Computed values

Q: What does HSE give for La on the Al site neighboring Zr on the Al site in alpha-Al2O3 in R-3c (charge +2, spin 1/2, about C1 symmetry, nucleus: O with 4 Al at 1.83 to 1.97 Å, 2.73 Å from the atom with the most spin)?
A: The oxygen-17 hyperfine interaction tensor eigenvalue closest to zero is 0.66 MHz, the ¹⁷O principal hyperfine coupling constant (middle by magnitude) is 0.70 MHz, the ¹⁷O A-tensor eigenvalue of largest magnitude is -13.9 MHz and the core-polarization contribution to the ¹⁷O isotropic hyperfine coupling constant is 3.84 MHz.

Q: What does HSE give for interstitial K in alpha-quartz SiO2 in P3_221 (charge 0, spin 1/2, about C1 symmetry, nucleus: O with 2 Si at 1.61 to 1.74 Å and 1 K at 2.40 Å, 1.74 Å from the atom with the most spin) (remark: this charge is never the stable one)?
A: The oxygen-17 hyperfine interaction tensor eigenvalue closest to zero is -31.2 MHz, the ¹⁷O principal hyperfine coupling constant (middle by magnitude) is -31.4 MHz, the ¹⁷O A-tensor eigenvalue of largest magnitude is -39.0 MHz and the core-polarization contribution to the ¹⁷O isotropic hyperfine coupling constant is 1.20 MHz.

Q: What does HSE give for F on the O site neighboring a vacancy on the Mg sublattice in MgO (charge 0, spin 1/2, about C4v symmetry, nucleus: O with 5 Mg at 2.14 to 2.23 Å, with the most spin) (remark: HSE06, which gave the structure, may spread the hole too far)?
A: The oxygen-17 hyperfine interaction tensor eigenvalue closest to zero is 69.0 MHz, the ¹⁷O principal hyperfine coupling constant (middle by magnitude) is 69.0 MHz, the ¹⁷O A-tensor eigenvalue of largest magnitude is -279 MHz and the core-polarization contribution to the ¹⁷O isotropic hyperfine coupling constant is 97.5 MHz.

Task: estimate the HSE result for C on the O site neighboring Y on the Zr site in ZrHfO4 in Pc (polar orthorhombic phase, Hf and Zr in alternate (001) planes, charge +2, spin 1/2, on the O site with 2 Hf and 2 Zr at a mean 2.19 Å, about C1 symmetry, nucleus: O with 1 C at 1.38 Å, 2 Zr at 2.16 to 2.50 Å and 1 Hf at 2.30 Å, 1.38 Å from the atom with the most spin).
Answer: oxygen-17 hyperfine interaction tensor eigenvalue closest to zero 5.35 MHz, ¹⁷O principal hyperfine coupling constant (middle by magnitude) 6.80 MHz, ¹⁷O A-tensor eigenvalue of largest magnitude -42.2 MHz and core-polarization contribution to the ¹⁷O isotropic hyperfine coupling constant 11.6 MHz

Q: What does HSE give for Mg on Hf's site next to Mg on Hf's site in HfO2 in Pca21 (charge -1, spin 1/2, about C1 symmetry, nucleus: O with 3 Hf at 2.12 to 2.21 Å and 1 Mg at 2.16 Å, 2.99 Å from the atom with the most spin) (remark: this charge is never the stable one; the electron may be partly the host's own)?
A: The oxygen-17 hyperfine interaction tensor eigenvalue closest to zero is 0.37 MHz, the ¹⁷O principal hyperfine coupling constant (middle by magnitude) is 0.42 MHz, the ¹⁷O A-tensor eigenvalue of largest magnitude is -10.4 MHz and the core-polarization contribution to the ¹⁷O isotropic hyperfine coupling constant is 2.71 MHz.

Q: What does HSE give for Hf on Y's site next to interstitial O in cubic Y2O3 in Ia-3 (charge 0, spin 1/2, on the Y site with 6 O at a mean 2.28 Å, about C1 symmetry, nucleus: O with 1 Hf at 2.11 Å, 1 O at 2.16 Å and 3 Y at 2.29 to 2.52 Å, part of the defect and with the most spin) (remark: this charge is never the stable one)?
A: The oxygen-17 hyperfine interaction tensor eigenvalue closest to zero is 40.2 MHz, the ¹⁷O principal hyperfine coupling constant (middle by magnitude) is 41.2 MHz, the ¹⁷O A-tensor eigenvalue of largest magnitude is -244 MHz and the core-polarization contribution to the ¹⁷O isotropic hyperfine coupling constant is 81.5 MHz.

Q: What does HSE give for interstitial N in ZnO (charge 0, spin 1/2, about Cs symmetry, nucleus: O with 4 Zn at 1.96 to 1.97 Å, 3.21 Å from the atom with the most spin, mean of 2 alike)?
A: The oxygen-17 hyperfine interaction tensor eigenvalue closest to zero is -1.26 MHz, the ¹⁷O principal hyperfine coupling constant (middle by magnitude) is -1.42 MHz, the ¹⁷O A-tensor eigenvalue of largest magnitude is -4.06 MHz and the core-polarization contribution to the ¹⁷O isotropic hyperfine coupling constant is 0.51 MHz.

Q: What does HSE give for W on the In site neighboring interstitial F in ZnGaInO4 in P2/m (Ga and Zn ordered in rows, charge +1, spin 1/2, on the In site with 6 O at a mean 2.19 Å, about Cs symmetry, nucleus: O with 1 W at 2.02 Å, 1 Zn at 2.08 Å and 2 In at 2.23 to 2.24 Å, 2.02 Å from the atom with the most spin, mean of 2 alike) (remark: sensitive to the k-mesh)?
A: The oxygen-17 hyperfine interaction tensor eigenvalue closest to zero is 0.04 MHz, the ¹⁷O principal hyperfine coupling constant (middle by magnitude) is 0.99 MHz, the ¹⁷O A-tensor eigenvalue of largest magnitude is -15.6 MHz and the core-polarization contribution to the ¹⁷O isotropic hyperfine coupling constant is 2.37 MHz.

Q: What does HSE give for Al on Zr's site next to N on O's site in monoclinic ZrO2 in P21/c (charge -1, spin 1/2, on the O site with 3 Zr at a mean 2.09 Å, about C1 symmetry, nucleus: O with 1 Al at 1.86 Å and 2 Zr at 2.02 to 2.14 Å, 2.76 Å from the atom with the most spin) (remark: this charge is never the stable one)?
A: The oxygen-17 hyperfine interaction tensor eigenvalue closest to zero is -3.18 MHz, the ¹⁷O principal hyperfine coupling constant (middle by magnitude) is -3.23 MHz, the ¹⁷O A-tensor eigenvalue of largest magnitude is -11.0 MHz and the core-polarization contribution to the ¹⁷O isotropic hyperfine coupling constant is 1.84 MHz.

Task: estimate the HSE result for Cd on the Ti site in antiferrodistortive TiSrO3 (charge -1, spin 1/2, about C1 symmetry, nucleus: O with 2 Ti at 1.89 to 2.06 Å and 2 Sr at 2.72 to 2.74 Å, 2.69 Å from the atom with the most spin) (remark: this charge is never the stable one; some of the distortion may be the host's own).
Answer: oxygen-17 hyperfine interaction tensor eigenvalue closest to zero -0.44 MHz, ¹⁷O principal hyperfine coupling constant (middle by magnitude) -0.62 MHz, ¹⁷O A-tensor eigenvalue of largest magnitude -24.9 MHz and core-polarization contribution to the ¹⁷O isotropic hyperfine coupling constant 7.03 MHz

Q: What does HSE give for Zr on La's site next to a vacancy of O in hexagonal La2O3 in P-3m1 (charge +2, spin 1/2, on the O site with 4 La at a mean 2.39 Å, about C3v symmetry, nucleus: O with 6 La at 2.59 to 2.82 Å, 2.59 Å from the atom with the most spin, mean of 3 alike)?
A: The oxygen-17 hyperfine interaction tensor eigenvalue closest to zero is -5.28 MHz, the ¹⁷O principal hyperfine coupling constant (middle by magnitude) is -5.34 MHz, the ¹⁷O A-tensor eigenvalue of largest magnitude is -7.80 MHz and the core-polarization contribution to the ¹⁷O isotropic hyperfine coupling constant is 0.51 MHz.

Q: What does HSE give for Te on the O site in bixbyite In2O3 (charge +1, spin 1/2, about C1 symmetry, nucleus: O with 3 In at 2.18 to 2.22 Å and 1 Te at 2.25 Å, 2.25 Å from the atom with the most spin) (remark: this charge is never the stable one)?
A: The oxygen-17 hyperfine interaction tensor eigenvalue closest to zero is -113 MHz, the ¹⁷O principal hyperfine coupling constant (middle by magnitude) is -114 MHz, the ¹⁷O A-tensor eigenvalue of largest magnitude is -238 MHz and the core-polarization contribution to the ¹⁷O isotropic hyperfine coupling constant is 34.8 MHz.

Q: What does HSE give for Ca on the Ga site in beta-Ga2O3 (charge +1, spin 1, on the Ga site with 6 O at a mean 2.00 Å, about C1 symmetry, nucleus: O with 2 Ga at 1.91 to 2.06 Å and 1 Ca at 2.31 Å, with the most spin)?
A: The oxygen-17 hyperfine interaction tensor eigenvalue closest to zero is 31.9 MHz, the ¹⁷O principal hyperfine coupling constant (middle by magnitude) is 33.2 MHz, the ¹⁷O A-tensor eigenvalue of largest magnitude is -153 MHz and the core-polarization contribution to the ¹⁷O isotropic hyperfine coupling constant is 52.3 MHz.

Q: What does HSE give for Mn on the Ge site in rutile GeO2 (charge -1, spin 2, about D2h symmetry, nucleus: O with 3 Ge at 1.86 to 1.93 Å, 3.45 Å from the atom with the most spin, mean of 4 alike)?
A: The oxygen-17 hyperfine interaction tensor eigenvalue closest to zero is -0.24 MHz, the ¹⁷O principal hyperfine coupling constant (middle by magnitude) is -0.37 MHz, the ¹⁷O A-tensor eigenvalue of largest magnitude is -1.07 MHz and the core-polarization contribution to the ¹⁷O isotropic hyperfine coupling constant is 0.05 MHz.

Task: estimate the HSE result for B on the Si site neighboring Y on the Hf site in zircon-type HfSiO4 (charge -1, spin 1/2, about Cs symmetry, nucleus: O with 1 Si at 1.63 Å and 2 Hf at 2.12 to 2.24 Å, 4.56 Å from the atom with the most spin, mean of 2 alike).
Answer: oxygen-17 hyperfine interaction tensor eigenvalue closest to zero -0.03 MHz, ¹⁷O principal hyperfine coupling constant (middle by magnitude) 0.11 MHz, ¹⁷O A-tensor eigenvalue of largest magnitude -7.35 MHz and core-polarization contribution to the ¹⁷O isotropic hyperfine coupling constant 1.85 MHz

Q: What does HSE give for Fe on the Ga site neighboring O on the N site in GaN (charge +1, spin 5/2, about Cs symmetry, nucleus: O with 3 Ga at 2.02 to 2.04 Å and 1 Fe at 2.03 Å, part of the defect, 2.03 Å from the atom with the most spin)?
A: The oxygen-17 hyperfine interaction tensor eigenvalue closest to zero is -7.99 MHz, the ¹⁷O principal hyperfine coupling constant (middle by magnitude) is -8.26 MHz, the ¹⁷O A-tensor eigenvalue of largest magnitude is -14.3 MHz and the core-polarization contribution to the ¹⁷O isotropic hyperfine coupling constant is 2.57 MHz.